tetragonal MgTi4N5 (I4/m) / r²SCAN / bulk modulus K 272 GPa
triclinic Mg4Zr13O30 (P-1) / r²SCAN / formation energy per atom -3.57 eV/atom
MgAl2SiAs4 (I-4) / r2SCAN+rVV10 / net magnetization 0.00 Bohr magnetons per atom
Cu3SiSe3 (R-3) / r2SCANh / net magnetization 0.00 Bohr magnetons per atom